First-principles data

HfSiO4 (I41/amd), at 300 K / r2SCAN / median free path (heat carriers) 88 nm / median speed (heat carriers) 3.6 km/s / median lifetime (heat carriers) 23 ps
Sb<sub>4</sub>As<sub>2</sub>Se<sub>3</sub> (C2/m) / r2SCAN+rVV10 (remark: has imaginary modes; without LO-TO splitting) / top optical phonon 207 cm⁻¹
BaZnSnF<sub>6</sub> (P3) / r2SCAN / calculated least direct gap with spin-orbit coupling 4.90 eV
Mg3In (P63/mmc) / r2SCAN / mean on site force constant (Mg) 50 N/m / mean on site force constant (In) 53 N/m